First-principles data

DFT-r2SCAN gives the (001) surface plane of tetragonal MgP2Si3 (space group No. 119) an E_surf of 1.17 J m-2. DFT-r2SCAN predicts that monoclinic C2NO2Sc6 (space group No. 12) has a magnetization M of 0.00 Bohr magnetons per atom. the bands' velocities (r2SCAN, with PBEsol's spin-orbit correction) gives tetragonal As2Ge2Hf2Zn (space group No. 115) (spin-orbit: if heavy) an unscreened plasma frequency ωp from the r²SCAN functional of 3.25 eV. DFT-r2SCAN predicts that tetragonal Ag2P6Si3Sn2 (space group No. 121) has an average volume per atom of 21.0 A^3/atom.